Calculated properties

Compound, Symmetry, Method, R(450 nm) [%], R(550 nm) [%], R(633 nm) [%], R(650 nm) [%]
Ca2Rh5AgB2, P4/mbm, DFT-r2SCAN, 47, 58, 54, 53